Calculated properties

Formula; Symmetry; System; Theory; Remark; Cl–In stretching force constant for the 2 nearest In atoms among the neighbors of Cl and of its initial site [eV/Å²]; Longitudinal spring constant between chlorine and its 3rd through 4th nearest indium atoms among the neighbors of its relaxed and initial positions [eV/Å²]
zinc blende InP; F-43m; Cl incorporated on the P sublattice, neutral, Cl relaxed off the site, like an interstitial beside a vacancy; PBEsol; rough, as an atom is too loosely held to be harmonic; 2.6; 0.7